First-principles data

Task: estimate the DFT-HSE06 result for a Si dangling bond (backed by three O) with added O near the interface of SiO2 on Si(001) (in the amorphous SiO2, 3.1 Å away from interface 1) (remark: one site in one model; shallow levels aren't counted; a lower structure may be missing; the defect moves or rebonds away from this site).
Answer: charge state stable for all Fermi levels in the Si band gap -1 e